DFT results

| Formula | Space group | Case | experiment | Functional | Remark | Result |
|---|---|---|---|---|---|---|
| BaGa3Al | I4mm | - | - | MACE-MPA-0 (machine-learned potential) | without LO-TO splitting | highest zone-center phonon 262 cm-1 |
| Hf₃Ti₂Se₈Te₂ | - | Cl atom occupying a Se lattice site (Cl_Se) (site 1 of 8) in a sheet, 1-in-16 replacement | - | r²SCAN+D3(BJ) | - | work function 5.10 eV |
| TiSi₃TaC₅ | P3m1, trigonal | W atom occupying a Ta lattice site (W_Ta), 1-in-4 replacement | - | HSE06 | doubtful: it includes the strain energy of another functional's geometry | substitution energy 0.96 eV |
| corundum-type V2O3 | R-3c | - | formation enthalpy = -1210 kJ/mol (298 K) | r2SCAN | - | formation energy -2.64 eV/atom |
| V₆MoRu | P4/mmm, tetragonal | Mn atom occupying a vanadium lattice site (Mn_V) (site 1 of 3), 1-in-24 replacement | - | HSE06 | - | density of states within about 0.4 eV of the Fermi level 0.672 states/eV per atom |
| HfTiN2 | P-3m1 | - | - | r2SCAN | - | volume 10.5 Å³/atom |
| HfZrN2O | I4mm | - | - | LDA | doubtful: it includes the strain energy of another functional's geometry | formation energy -2.49 eV/atom |
| SrGaN | P4/nmm, tetragonal | (100)-oriented surface, 9.4 Å thick film | - | PBEsol | - | density of states within about 0.2 eV of the Fermi level 0.240 states/eV per atom |
| H₈CdCuO₄Cl₄ | P1̄, triclinic | - | - | r2SCAN | - | largest spin moment on one atom 0.637 μB |
| TaW₃ | P4/mmm, tetragonal | - | - | HSEsol | - | density of states within about 0.4 eV of the Fermi level 0.329 states/eV per atom |
| Mo₂S₃Te | P3̄m1, trigonal | Br atom occupying a Te lattice site (Br_Te), 1-in-6 replacement | - | PET-MAD-S 1.6+D3(BJ) (machine-learned potential) | - | substitution energy -0.02 eV |
| ZrMnRh₂ | Fm3̄m, cubic | neutral Rh-on-Zr antisite (Rh_Zr), 32 atoms/cell | - | PBEsol | - | density of states within about 0.4 eV of the Fermi level 0.559 states/eV per atom; spin polarisation near the Fermi level 3.60 %; net spin moment of the cell 36.87 μB; largest spin moment on one atom 3.884 μB |
| MgSeO4 | I-4 | (100) surface, 8.1 Å film | - | N12-SX | - | electron affinity 4.16 eV |
| Ag₃SbF₁₂ | P1̄, triclinic | neutral F vacancy (V_F) (site 4 of 6), 32-atom simulation cell, with respect to the elemental phases | - | SevenNet-0+D3(BJ) (machine-learned potential) | - | formation energy 1.43 eV |
| CrGaAl₂ | I4/mmm, tetragonal | neutral Ga-on-Cr antisite (Ga_Cr), 32 atoms/cell | - | LDA | - | density of states within about 0.4 eV of the Fermi level 0.397 states/eV per atom; spin polarisation near the Fermi level 3.72 %; net spin moment of the cell 3.151 μB; largest spin moment on one atom 2.364 μB |
| TaWSe2Te2 | P3m1 | As substituting for Se (site 2 of 4), 1 in 12 | - | MACE-MPA-0 (machine-learned potential) | doubtful: it includes the strain energy of another functional's geometry | substitution energy 1.32 eV |